Computed values

Task: estimate the PBEsol + Landauer transport result for C at the Σ9 (111)/(-1-15)[1-10] asymmetric tilt grain boundary in fcc Cu (interstitial segregant, 3.01 atoms/nm² of boundary) (remark: the same calculation in r2SCAN missed its lab check on pure metals' clean boundaries; a lower structure may exist; may not be converged).
Answer: ΔRA relative to the clean boundary 0.227 fΩ m², areal resistance 0.371 fΩ m², average reflection probability R for electrons incident from the (111) grain 28.8 %, average reflection probability R for electrons incident from the (1̄1̄5) grain 30.0 % and area-normalized Landauer conductance 0.7930 ×10¹⁵ S/m²

Q: What does PBE0-D3(BJ)//ωB97X-D3(BJ) give for the gas-phase dissociative electron attachment e⁻ + GeMe(NMe2) → GeMe⁻ + NMe2 (remark: not checked against measurements)?
A: The thermodynamic energy threshold E_thr at 0 K is 2.33 eV.

Task: estimate the rev-vdW-DF2 result for the overall reaction 2 Ni(CO)₄(g) + 3 SiH₂Cl₂(g) → Ni₂Si(s) + 2 SiHCl₃(g) + 8 CO(g) + 2 H₂(g) (remark: this method missed its lab check, putting depositions too far uphill).
Answer: electronic energy change of the reaction, ΔE 3.80 eV, Δ_rG at 200 °C, p_i = 1 bar for every gas -0.94 eV, Δ_rG at 300 °C, p_i = 1 bar for every gas -1.83 eV and Δ_rG at 400 °C, p_i = 1 bar for every gas -2.71 eV

Q: What does PBE0-D3(BJ) give for the gas-phase reaction Ni(CO)3(thf) → Ni(CO)3 + THF (thf: tetrahydrofuran) (remark: this method missed its lab check)?
A: The bond dissociation enthalpy (BDE) at 298 K is 34.5 kJ/mol and the molar reaction entropy Δ_rS_m at 298 K and 1 bar is 150 J/(mol K).